Compound	System	Method	Remark	Local magnetic moment on the Hf atom in charge state +3, within its PAW sphere [μB]
zircon-type ZrSiO4	Si-site Hf	DFT (r2SCAN)	this charge state isn't settled	-0.01